[PBEsol] Sc diffusion in bulk hcp Ru (remark: the same calculation in r2SCAN missed its lab check): E_m of the substitutional Sc–Ru vacancy pair = 2.40 eV